First-principles data

[optB88-vdW] orthorhombic Ta₆CN₅ in Amm2, No. 38 (remark: doubtful: it includes the strain energy of another functional's geometry): ΔEf = -1.21 eV/atom
[HSE] orthorhombic MnIr₂ in Cmmm, No. 65, uniaxially strained by +1.2% along [010]: average volume per atom = 14.2 Å³ per atom